Computed values

Mo solute at the Σ9 (114)[1-10] STGB in bcc W, substituting for W, 2.35 solute atoms per nm²
functional: PBEsol + SOC + Landauer transport
remark: the same calculation in r2SCAN missed its lab check on pure metals' clean boundaries; may not be converged
additional specific resistance due to the solute: -0.030 fΩ m²
areal resistance: 1.57 fΩ m²
average reflection probability R: 55.9 %
Landauer conductance per unit cross-sectional area: 0.3565 ×10¹⁵ S/m²